pirquitasite (Ag₂S₄SnZn) (I4̄) was studied in DFT (r2SCAN), where its average Ag vibrational frequency ωav equals 67 1/cm, its average Zn vibrational frequency ωav equals 142 1/cm, its average Sn vibrational frequency ωav equals 143 1/cm and its average S vibrational frequency ωav equals 250 1/cm.
Within DFT (r2SCAN), B₂O₆SrTi (R3̄) is found to have an average Sr vibrational frequency ωav of 120 1/cm, an average Ti vibrational frequency ωav of 313 1/cm, an average B vibrational frequency ωav of 891 1/cm and an average O vibrational frequency ωav of 492 1/cm.